First-principles data

[r2SCAN] an extra Ti atom in hydrogenated amorphous silicon carbonitride (SiCN:H) with 39% H, charge 0, mean over cells (remark: not checked against measurements; the glass is a bond-switching model; a lower path may be missing): barrier to migrate 10 Å from its lowest site = 3.72 eV
[r2SCAN+rVV10 on r2SCAN geometries] amorphous HfAl₂O₅ with one added Na atom, net charge +1, mean of the cells (remark: not checked against measurements; a learned potential made the glass; a lower path may be missing): barrier to migrate 10 Å from its lowest site = 2.30 eV
[r2SCAN+rVV10 on r2SCAN geometries] amorphous HfSiO₄ with one added Co atom, net charge 0, mean of the cells (remark: not checked against measurements; a learned potential made the glass; charge or spin leaves the guest in some cells; an electronic state is unsure): barrier to migrate 10 Å from its lowest site = 1.21 eV
[HSE06 on r2SCAN geometries] an extra Ti atom in organosilicate glass (SiCOH) with one methyl group to each Si, charge 0, mean over cells (remark: not checked against measurements; the glass is a bond-switching model; a saddle is unconfirmed; an electronic state is unsure; a lower path may be missing; charge or spin leaves the guest in some cells): barrier to migrate 10 Å from its lowest site = 4.18 eV
[DD-PBE0 on r2SCAN geometries] amorphous Y₂O₃ with one added In atom, net charge +1, mean of the cells (remark: not checked against measurements; a learned potential made the glass): barrier to migrate 10 Å from its lowest site = 3.89 eV
[PBEsol on r2SCAN geometries] amorphous InGaZnO₄ with one added Sn atom, net charge +4, mean of the cells (remark: not checked against measurements; a learned potential made the glass; a lower path may be missing): barrier to migrate 10 Å from its lowest site = 3.03 eV
[HSE06 on r2SCAN geometries] amorphous AlN with one added Ir atom, net charge +1, mean of the cells (remark: not checked against measurements; a learned potential made the glass; a lower path may be missing; an electronic state is unsure): barrier to migrate 10 Å from its lowest site = 3.68 eV
[PBEsol on r2SCAN geometries] amorphous La₂O₃ with one added Bi atom, net charge +1, mean of the cells (remark: not checked against measurements; a learned potential made the glass; a lower path may be missing; a saddle is unconfirmed; the glass settles at the lowest site, which raises the barrier): barrier to migrate 10 Å from its lowest site = 5.89 eV
[r2SCAN] amorphous GeSe with one added Ni atom, net charge +1, mean of the cells (remark: not checked against measurements; a learned potential made the glass; charge or spin leaves the guest in some cells): barrier to migrate 10 Å from its lowest site = 1.35 eV
[r2SCAN+rVV10 on r2SCAN geometries] interstitial Sn in amorphous SiOCN containing 11% H, net charge 0, mean of the cells (remark: not checked against measurements; the glass is a bond-switching model; a lower path may be missing): barrier to migrate 10 Å from its lowest site = 2.83 eV
[r2SCAN+rVV10 on r2SCAN geometries] amorphous Si₄O₅N₂ with one added Rh atom, net charge 0, mean of the cells (remark: not checked against measurements; a learned potential made the glass): barrier to migrate 10 Å from its lowest site = 2.71 eV
[r2SCAN] single Ni impurity in carbon-doped silicon oxide (SiCOH) with 25% CH₂ bridging, net charge 0, mean of the cells (remark: not checked against measurements; the glass is a bond-switching model): barrier to migrate 10 Å from its lowest site = 1.32 eV
[r2SCAN] amorphous Y₂Si₂O₇ with one added Co atom, net charge +2, mean of the cells (remark: not checked against measurements; a learned potential made the glass; a lower path may be missing): barrier to migrate 10 Å from its lowest site = 2.46 eV
[PBEsol on r2SCAN geometries] interstitial La atom in low-density a-SiO₂, net charge +1, mean of the cells (remark: not checked against measurements; the glass is a bond-switching model; a lower path may be missing; charge or spin leaves the guest in some cells): barrier to migrate 10 Å from its lowest site = 2.67 eV
[PBEsol on r2SCAN geometries] one additional Ir atom in an amorphous borosilicate network with four B atoms per 15 Si atoms, net charge 0, mean of the cells (remark: not checked against measurements; the glass is a bond-switching model): barrier to migrate 10 Å from its lowest site = 1.90 eV
[DD-PBE0 on r2SCAN geometries] amorphous GeS₂ with one added Ir atom, net charge +1, mean of the cells (remark: not checked against measurements; a learned potential made the glass; the guest binds to a flaw of the glass in some cells; a lower path may be missing): barrier to migrate 10 Å from its lowest site = 3.07 eV
[r2SCAN+rVV10 on r2SCAN geometries] an extra Ni atom in borosilicate glass with four B to 15 Si, charge +1, mean over cells (remark: not checked against measurements; the glass is a bond-switching model): barrier to migrate 10 Å from its lowest site = 0.78 eV
[PBEsol on r2SCAN geometries] single added Mo atom in borophosphosilicate glass of composition B:P:Si = 3:2:14, net charge +1, mean of the cells (remark: not checked against measurements; the glass is a bond-switching model): barrier to migrate 10 Å from its lowest site = 2.22 eV
[DD-PBE0 on r2SCAN geometries] added germanium atom in amorphous SiOₓ at x = 1.5, net charge 0, mean of the cells (remark: not checked against measurements; the glass is a bond-switching model; an electronic state is unsure): barrier to migrate 10 Å from its lowest site = 2.59 eV
[r2SCAN] additional Ni atom in F-doped silica glass (SiOF) with 7% F, net charge +1, mean of the cells (remark: not checked against measurements; the glass is a bond-switching model): barrier to migrate 10 Å from its lowest site = 0.74 eV
[r2SCAN] amorphous Zn₂SiO₄ with one added Rh atom, net charge +1, mean of the cells (remark: not checked against measurements; a learned potential made the glass; a lower path may be missing): barrier to migrate 10 Å from its lowest site = 2.58 eV
[DD-PBE0 on r2SCAN geometries] single Y impurity atom in amorphous BN with sp² bonding, net charge +1, mean of the cells (remark: not checked against measurements; the glass is a bond-switching model; may be too low, as a lower state was found; a lower path may be missing; the glass settles at the lowest site, which raises the barrier): barrier to migrate 10 Å from its lowest site = 4.03 eV
[DD-PBE0 on r2SCAN geometries] an extra Ag atom in organosilicate glass (SiCOH) with two methyl groups to three Si, charge 0, mean over cells (remark: not checked against measurements; the glass is a bond-switching model): barrier to migrate 10 Å from its lowest site = 0.36 eV
[PBEsol on r2SCAN geometries] an extra Ru atom in amorphous As2Se3, charge 0, mean over cells (remark: not checked against measurements; a learned potential made the glass; charge or spin leaves the guest in some cells; an electronic state is unsure; the guest binds to a flaw of the glass in some cells; a lower path may be missing): barrier to migrate 10 Å from its lowest site = 2.57 eV
[r2SCAN] amorphous MgSiO₃ with one added Ni atom, net charge 0, mean of the cells (remark: not checked against measurements; a learned potential made the glass): barrier to migrate 10 Å from its lowest site = 1.63 eV
[PBEsol on r2SCAN geometries] amorphous HfAl₂O₅ with one added Co atom, net charge 0, mean of the cells (remark: not checked against measurements; a learned potential made the glass; charge or spin leaves the guest in some cells; an electronic state is unsure): barrier to migrate 10 Å from its lowest site = 2.37 eV
[HSE06 on r2SCAN geometries] amorphous GeO₂ with one added Mo atom, net charge 0, mean of the cells (remark: not checked against measurements; a learned potential made the glass; a saddle is unconfirmed; a lower path may be missing): barrier to migrate 10 Å from its lowest site = 4.35 eV
[PBEsol on r2SCAN geometries] an extra Rh atom in amorphous AlN, charge 0, mean over cells (remark: not checked against measurements; a learned potential made the glass): barrier to migrate 10 Å from its lowest site = 3.09 eV
[PBEsol on r2SCAN geometries] interstitial Ir in a-Si:H with 10 at.% H, net charge 0, mean of the cells (remark: not checked against measurements; a learned potential made the glass; a lower path may be missing; a saddle is unconfirmed): barrier to migrate 10 Å from its lowest site = 2.09 eV
[HSE06 on r2SCAN geometries] amorphous InGaZnO₄ with one added Fe atom, net charge +3, mean of the cells (remark: not checked against measurements; a learned potential made the glass): barrier to migrate 10 Å from its lowest site = 2.64 eV
[r2SCAN+rVV10 on r2SCAN geometries] amorphous Al₃O₃N with one added Ag atom, net charge 0, mean of the cells (remark: not checked against measurements; a learned potential made the glass): barrier to migrate 10 Å from its lowest site = 2.32 eV
[r2SCAN] an extra Ni atom in amorphous As2Se3, charge 0, mean over cells (remark: not checked against measurements; a learned potential made the glass; the guest binds to a flaw of the glass in some cells): barrier to migrate 10 Å from its lowest site = 1.34 eV